Calculated properties

## GaN(0001) with three Cl for every four top Ga atoms, one impact of a neutral 15 eV Ar atom, perpendicular impact 0.1 Å from the topmost atom (Cl), trajectory 0.13 Å from Cl at +2.1 Å relative to the top and 0.40 Å from Ga at the top, substrate T = 0 K, depth referenced to the highest host atom, negative values above it
r2SCAN molecular dynamics results
remark: the total energy wasn't well conserved; one trajectory, not a mean
kinetic energy of the slab (at 76.6 fs): 5.65 eV
kinetic energy of the slab (at 95.7 fs): 5.42 eV
kinetic energy of the slab (at 115.4 fs): 5.56 eV
kinetic energy of the slab (at 157.5 fs): 5.69 eV
kinetic energy of the slab (at 325.3 fs): 4.95 eV